Calculations on hcp Cd [P63/mmc] (+1.6% uniaxial strain along [0001], other dimensions held) with PBEsol yield a density of electronic states g(E) within roughly 0.2 eV on either side of the Fermi level of 0.216 states/eV per atom, a mean Fermi speed of 14.49 10⁵ m/s, a direction-averaged ωp of 7.979 eV, a basal-plane Drude plasma energy ħω_p of 7.842 eV, an intraband plasma frequency ωp (E ∥ c) of 8.246 eV and a ρ0λ averaged over transport directions of 12.09 10⁻¹⁶ Ω m².